Calculated properties

formula & case & functional & remark & isotropic ²⁹Si hyperfine coupling a [MHz] & axial ²⁹Si hyperfine coupling b (A∥ = a + 2b) [MHz] \\
\hline
4H-SiC & N–Ti complex (Nᵢ–Ti_Si), 4H polytype, charge 0, spin 1/2, on the quasi-cubic site of Si, about Cs symmetry, nucleus: Si with 1 N at 1.67 Å and 3 C at 1.85 to 1.86 Å, 1.67 Å from the atom with the most spin & PBEsol on HSE06 geometries & the isotropic part lacks core polarization & 13.2 & 0.45 \\